First-principles data

compound, space group, case, method, remark, result, measured
Sm3Ni4Ge4, I-43m, -, PBE, -, energy of formation -0.63 eV per atom, -
FeAuB8, C2/m, -, PET-OMat-S (machine-learned potential), -, energy of formation 0.31 eV per atom, -
GaAlP2, Pmc21, +3.38% shear strain between [010] and [001], GLLB-SC, -, mean electron mass 0.32 electron masses, -
Bi2Te2Se, -, "sheet, +1.6% biaxial strain in its plane", PBEsol, -, mean distance to the nearest neighbour 3.051 Å; height between the outermost atoms 7.081 Å; shortest distance from Se to its first shell of neighbours 3.085 Å; longest distance from Se to its first shell of neighbours 3.085 Å, -
RuRhCo2, Cmmm, "+1.6% biaxial strain in the (001) plane, other dimensions held", r2SCAN+rVV10, -, net moment 1.61 μB per atom, -
TiTaRu2, Pmma, -, MACE-MPA-0 (machine-learned potential), -, volume 15.2 Å³ per atom, -
Mg2ZnO3, P-3m1, -1% uniaxial strain along [0001], PBEsol, -, mean transverse strain 0.218 %, -
orthorhombic La2Ti2O7, Cmc21, +2.4% shear strain between [010] and [100], PBEsol, doubtful, hole mass (harmonic mean over directions) 3.486 m_e, -
ZrMoCN, P3m1, -, SevenNet-l3i5 (machine-learned potential), -, energy of formation -0.41 eV per atom, -
SnSi4C5, P3m1, "+3% uniaxial strain along [1-100], other dimensions held", PBEsol, -, mean distance to the nearest neighbour 1.911 Å; shortest distance from Si to its first shell of neighbours 1.853 Å; longest distance from Si to its first shell of neighbours 1.975 Å, -
rocksalt PbSe, Fm-3m, -, PBE+rVV10L, without LO-TO splitting, top optical phonon 48 cm⁻¹, "zone-centre TO phonon = 44 cm⁻¹ (NaCl type, 77 K)"
ScNbP2Br2, Pm, -, vdW-DF-C09, -, volume 22.8 Å³ per atom, -
SbBr4, Cmmm, -, PET-OMat-S (machine-learned potential), doubtful: it includes the strain energy of another functional's geometry, energy of formation -0.60 eV per atom, -
Hf2ZrNbO8, R3m, -, r2SCAN, -, density 8.645 g/cm³; mean distance to the nearest neighbour 2.176 Å; lattice constant a 3.565 Å; lattice constant c 35.04 Å; mean distance from the Nb site to its 8 nearest neighbours 2.166 Å, -
perovskite BaZrS3, Pnma, -3% biaxial strain in the (010) plane, PBEsol, -, longest distance from Ba to its first shell of neighbours 3.543 Å; strain normal to the (010) plane 2.729 %, -
Bi4AsO4I, C2/m, -, PBEsol, -, lowest optical phonon at the zone centre (negative if imaginary) -27.54 cm⁻¹, -
BaSrHfGeO6, F-43m, -, PBEsol, -, volume 12.6 Å³ per atom, -
wurtzite GaP, -, -, PBEsol, doubtful, static permittivity 12.3, "GaP (cubic, F-43m): static permittivity = 11.1"
ZrWPBr, Pmm2, -, PET-OMAD-S (machine-learned potential), -, energy of formation -0.44 eV per atom, -
Y2HfGeO7, Cm, at 2.5 GPa, r2SCAN, doubtful, hole mass (harmonic mean over directions) 8.959 m_e, -
MgZn3O4, I-42m, -0.75% biaxial strain in the (001) plane, rigid-ion Morse (force field), -, "energy relative to the unstrained cell 0.320 meV/atom; mean in-plane stress, positive in tension -0.594 GPa", -
K2ZnZrSe4, F-43m, -, PBE, -, volume 44.7 Å³ per atom, -
Sn2Pb3Si3, P3m1, -, r2SCAN, -, density of states within about 0.2 eV of the Fermi level 0.103 states/eV per atom, -
HgAlW2O8, C2/c, -, PBE, -, density of states within about 0.4 eV of the Fermi level 0.248 states/eV per atom, -